Calculated properties

HSE06 (relaxed in HSE06) gives H interstitial in amorphous In-Ti-O (In:Ti = 5:1) (remark: a learned potential made the glass; not checked against measurements; the RPA puts such levels lower in energy; single trapped electrons weren't searched, and may be lower in hybrids; some of its traps are shallow in r2SCAN, and may ionise in a larger cell) a standard deviation over sites of the transition level (+1/-1) of 0.20 eV and a standard deviation over sites of the transition level (+1/-1, after any downhill hop at each charge) of 0.19 eV.